First-principles data

| formula | case | theory | remark | result |
|---|---|---|---|---|
| surface reaction CH3OH* → CH3O* + H* over Ru(0001) in the presence of 2.5 adsorbed acac groups per nm² | 1.59 nm² cell, acac: acetylacetonate | harmonic transition-state theory on RPBE//rev-vdW-DF2 | the reactant is unbound in this method, so this means little | lg(k_fwd/s⁻¹) at 200 °C 3.2; lg(k_fwd/s⁻¹) at 300 °C 5.1; lg(k_fwd/s⁻¹) at 400 °C 6.4 |
| the reaction AlH3Cl* → AlH3* + Cl* on Al-terminated Ni2Al3(10-11) | - | harmonic transition-state theory on RPBE//rev-vdW-DF2 | - | lg(k_fwd/s⁻¹) at 200 °C 8.1; lg(k_fwd/s⁻¹) at 300 °C 8.9; lg(k_fwd/s⁻¹) at 400 °C 9.4; log10 of the reverse reaction rate per site in s⁻¹ at unit coverages and 300 °C 7.7 |
| the reaction Rh(CH2CHCH2)2* → Rh(CH2CHCH2)* + CH2CHCH2* on Rh(100) | - | harmonic transition-state theory on rev-vdW-DF2 | this method missed its lab check on barriers | lg(k_fwd/s⁻¹) at 200 °C 10.0; lg(k_fwd/s⁻¹) at 300 °C 10.5; lg(k_fwd/s⁻¹) at 400 °C 10.9; log10 of the reverse reaction rate per site in s⁻¹ at unit coverages and 300 °C 9.5 |
| fragmentation of adsorbed TiF4 into adsorbed TiF3 and one fluorine adatom on the Si-terminated (111) face of C54 TiSi2 precovered with hydrogen at an areal density of 17.6 atoms/nm² | cell cross-section 1.36 nm^2 | harmonic transition-state theory on rev-vdW-DF2 | this method missed its lab check on clean surfaces' barriers; the surface itself rearranges; the layer has a lower arrangement that the search missed; the layer rearranges into a higher form than its reference, and a lower one may exist; the search may have missed a lower arrangement of the layer; may include a further rebuilding of the surface; may be too fast, as any rise to the separated fragments isn't counted | lg(k_fwd/s⁻¹) at 200 °C 1.4; lg(k_fwd/s⁻¹) at 300 °C 3.1; lg(k_fwd/s⁻¹) at 400 °C 4.3 |
| CH3C(O)CHC(CH2)O elimination step Ir(CH3C(O)CHC(CH2)O)(acac)2* ⟶ Ir(acac)2* + CH3C(O)CHC(CH2)O* on an Ir(100) slab | acac: acetylacetonate | harmonic transition-state theory on r²SCAN+rVV10//rev-vdW-DF2 | the same calculation in rev-vdW-DF2 missed its lab check on barriers; the barrier may be too low, as DFT didn't follow the whole path | lg(k_fwd/s⁻¹) at 200 °C 6.6; lg(k_fwd/s⁻¹) at 300 °C 8.1; lg(k_fwd/s⁻¹) at 400 °C 9.1; log10 of the reverse reaction rate per site in s⁻¹ at unit coverages and 300 °C -4.0 |
| splitting of Si3H8* into SiH3SiH2* and SiH3* on the silicon-terminated (10-12) face of TaSi2 already carrying 15.7 adsorbed fluorine atoms per square nanometer | cell cross-section 1.53 nm^2 | harmonic transition-state theory on r²SCAN+rVV10//rev-vdW-DF2 | the same calculation in rev-vdW-DF2 missed its lab check on clean surfaces' barriers; the surface itself rearranges; the layer rearranges into a lower form than its reference; an adsorbed state may be short-lived; it may split as it lands; the layer has a lower arrangement that the search missed; counts from the reactant's rearranged layer; the search may have missed a lower arrangement of the layer; may include a further rebuilding of the surface; no saddle, and the path may rise further | lg(k_fwd/s⁻¹) at 200 °C -16.2; lg(k_fwd/s⁻¹) at 300 °C -10.8; lg(k_fwd/s⁻¹) at 400 °C -7.0 |
| the reaction Mo((CH3)3CN)2Cl2* → Mo((CH3)3CN)2Cl* + Cl* on Mo(110) precovered with 11.4 Si per nm² | 1.75 nm² cell | harmonic transition-state theory on optB88-vdW//rev-vdW-DF2 | the same calculation in rev-vdW-DF2 missed its lab check on clean surfaces' barriers; the surface itself rearranges; an adsorbed state may be short-lived; may be too fast, as any rise to the separated fragments isn't counted | lg(k_fwd/s⁻¹) at 200 °C 10.1; lg(k_fwd/s⁻¹) at 300 °C 10.6; lg(k_fwd/s⁻¹) at 400 °C 11.0 |
| the reaction Hf(N(CH3)2)Cp(NH)* → Hf(HN(CH3)2)CpN* on Hf/N-terminated HfN(100) | - | harmonic transition-state theory on optB88-vdW//rev-vdW-DF2 | the same calculation in rev-vdW-DF2 missed its lab check on barriers | lg(k_fwd/s⁻¹) at 200 °C -15.4; lg(k_fwd/s⁻¹) at 300 °C -10.3; lg(k_fwd/s⁻¹) at 400 °C -6.7; common logarithm of the rate constant of the back reaction in s⁻¹ at 300 °C 8.2 |
| reaction Ni(Me-amd)2* → Ni(CH3NC(CH3)NCH2)(Me-amd)* + H* on Ni/Si-terminated NiSi(111) precovered with 7.8 Ni per nm² | 1.54 nm² cell, Me-amd: N,N'-dimethylacetamidinate | harmonic transition-state theory on RPBE//rev-vdW-DF2 | the surface itself rearranges; may be too fast, as any rise to the separated fragments isn't counted | lg(k_fwd/s⁻¹) at 200 °C -1.0; lg(k_fwd/s⁻¹) at 300 °C 1.1; lg(k_fwd/s⁻¹) at 400 °C 2.6; log10 of the reaction probability per incident gas molecule at 300 °C -0.5 |
| reaction Cu(hfac)(cod)* → Cu(cyclo[CCH2CH2CHCHCH2CH2CH])(hfac)* + H* on Al-terminated θ-CuAl2(001) precovered with 15.9 Al per nm² | 1.83 nm² cell, cod: 1,5-cyclooctadiene, hfac: hexafluoroacetylacetonate | harmonic transition-state theory on r²SCAN+rVV10//rev-vdW-DF2 | the same calculation in rev-vdW-DF2 missed its lab check on clean surfaces' barriers; the surface itself rearranges; may be too fast, as any rise to the separated fragments isn't counted | lg(k_fwd/s⁻¹) at 200 °C -2.1; lg(k_fwd/s⁻¹) at 300 °C 0.4; lg(k_fwd/s⁻¹) at 400 °C 2.2; log10 of the reaction probability per incident gas molecule at 300 °C 0.0 |
| the reaction acac* → CH3C(CH)O* + CH3CO* on Al/Ru-terminated RuAl(110) | acac: acetylacetonate | harmonic transition-state theory on RPBE//rev-vdW-DF2 | - | lg(k_fwd/s⁻¹) at 200 °C 7.1; lg(k_fwd/s⁻¹) at 300 °C 8.3; lg(k_fwd/s⁻¹) at 400 °C 9.1; log10 of the reverse reaction rate per site in s⁻¹ at unit coverages and 300 °C 2.8 |
| reaction Al(C2H5)(Cp)* → Al(C2H5)* + (Cp)* on Al-terminated D023-ZrAl3(110) | - | harmonic transition-state theory on RPBE//rev-vdW-DF2 | no saddle, as the path falls straight to the products | lg(k_fwd/s⁻¹) at 200 °C 13.0; lg(k_fwd/s⁻¹) at 300 °C 13.1; lg(k_fwd/s⁻¹) at 400 °C 13.1; log10 of the reverse reaction rate per site in s⁻¹ at unit coverages and 300 °C 8.4 |
| surface reaction Ni(tmeda)Cl2(a) + Al(C2H5)2(a) → Ni(tmeda)Cl(a) + Al(C2H5)2Cl(a) on a slab of Al-terminated NiAl(100) | tmeda: tetramethylethylenediamine | harmonic transition-state theory on r²SCAN+rVV10//rev-vdW-DF2 | the same calculation in rev-vdW-DF2 missed its lab check on barriers; further bonds break past the saddle | log10 of the forward reaction rate per site in s⁻¹ at unit coverages and 200 °C 7.8; log10 of the forward reaction rate per site in s⁻¹ at unit coverages and 300 °C 8.5; log10 of the forward reaction rate per site in s⁻¹ at unit coverages and 400 °C 9.0; log10 of the reverse reaction rate per site in s⁻¹ at unit coverages and 300 °C 8.9 |
| reaction Si3H8* → SiH3SiH2* + SiH3* on Si-terminated NiSi2(111) precovered with 7.8 CO per nm² | cell cross-section 1.15 nm^2 | harmonic transition-state theory on rev-vdW-DF2 | this method missed its lab check on clean surfaces' barriers; the surface itself rearranges; the layer rearranges into a lower form than its reference; an adsorbed state may be short-lived; the layer has a lower arrangement that the search missed; counts from the reactant's rearranged layer; the top may be too high, as its layer is in a higher form than the reactant's; the layer is metastable; only an estimate, as no saddle converged | lg(k_fwd/s⁻¹) at 200 °C -4.2; lg(k_fwd/s⁻¹) at 300 °C -1.5; lg(k_fwd/s⁻¹) at 400 °C 0.5 |
| reaction Ti(CH3)Cl3* + Al* → Ti(CH3)Cl2* + AlCl* on Al-terminated Al3Ti(110) | - | harmonic transition-state theory on rev-vdW-DF2 | this method missed its lab check on barriers | log10 of the forward reaction rate per site in s⁻¹ at unit coverages and 200 °C 5.7; log10 of the forward reaction rate per site in s⁻¹ at unit coverages and 300 °C 7.0; log10 of the forward reaction rate per site in s⁻¹ at unit coverages and 400 °C 8.0; log10 of the reverse reaction rate per site in s⁻¹ at unit coverages and 300 °C 7.0 |
| surface dissociation step SiF3N(CH3)2* + * → SiF2N(CH3)2* + F* on Co/Si-terminated CoSi2(110) | - | harmonic transition-state theory on RPBE//rev-vdW-DF2 | the saddle is mainly another motion than the bond's breaking; the reactant is unbound in this method, so this means little | lg(k_fwd/s⁻¹) at 200 °C 3.9; lg(k_fwd/s⁻¹) at 300 °C 5.3; lg(k_fwd/s⁻¹) at 400 °C 6.3 |